First-principles data

DFT-r2SCAN predicts that Zn2CdMgTe4(001) surface (I-4) has a surface energy of 0.40 J/m2.

r2SCAN+rVV10 gives Sn3PbTe4(210) surface (Pm-3m) a surface energy of 0.40 J/m2.